Computed values

vdW-DF2 gives ordered Cd0.25Zn0.75O [P-4m2] a lowest optical-branch frequency at the BZ center (negative for an imaginary mode) of 69.37 cm⁻¹.

LDA gives MnRhPtAl [F-43m] a DOS near EF (about ±0.2 eV) of 0.522 states/eV per atom, an average Fermi velocity of 4.199 10⁵ m/s, an electron spin polarization in an energy window around EF of -23.40 % and a maximum site-projected spin moment of 3.670 μB.